Computed values

Crystal & Symmetry & System & Functional & Remark & Computed VBM–CBM gap [eV] & expt. \\
\hline
perovskite potassium magnesium fluoride & - & - & r2SCAN meta-GGA & - & 8.30 & - \\
LiCa$_{3}$Ag$_{2}$Pb$_{3}$ & P-6m2 & - & r2SCAN meta-GGA & - & 0.00 & - \\
YAgPb$_{2}$ & P4/mmm & - & r2SCAN meta-GGA & - & 0.00 & - \\
NaSn$_{2}$F$_{5}$ & Ccce & start: r²SCAN & GW (G0W0 from r2SCAN) & - & 5.78 & - \\
Li$_{2}$TbTl & Fm-3m & - & DFT (PBEsol) & 4f levels left out & 0.00 & - \\
tellurantimony (antimony telluride) & - & - & vdW-DF3-opt2 & - & 0.00 & band gap = 0.3 eV (tetradymite, 298 K) \\
TaNbNF7 & P21 & - & HSE06 hybrid DFT & - & 2.88 & - \\
NdPt2Ge2 & I4/mmm & - & r2SCAN+rVV10 & 4f levels left out & 0.00 & - \\
CsTaO$_{2}$F$_{2}$ & P-62m & - & HSE06 hybrid DFT & - & 4.81 & - \\
Ni$_{2}$BeSi$_{2}$ & P-3m1 & - & DFT (PBEsol) & - & 0.00 & - \\
MgSn(BO3)2 & R-3 & - & r2SCAN+rVV10 & - & 4.72 & - \\
TaCN$_{3}$ & R-3c & - & HSE06 hybrid DFT & - & 1.28 & - \\
Li$_{5}$Pt$_{2}$P$_{2}$ & R-3m & - & r2SCAN meta-GGA & - & 0.00 & - \\
Ba$_{4}$BN$_{3}$H$_{2}$ & P-3m1 & - & HSE06 hybrid DFT & - & 2.59 & - \\
AuAlGeTe$_{3}$ & R3m & - & r2SCAN+rVV10 & - & 0.12 & - \\
CeNi$_{4}$Ga & Cmmm & - & DFT (PBEsol) & - & 0.00 & - \\